copper (Cu) (Fm3̄m, no. 225), Ti_Cu–Ti_Cu defect pair, 108-site supercell, pair separation 3.56 Å, lattice-site separation 3.57 Å, 4 common host neighbors by r²SCAN -> Ti site moment, m(Ti) 0.00 Bohr magnetons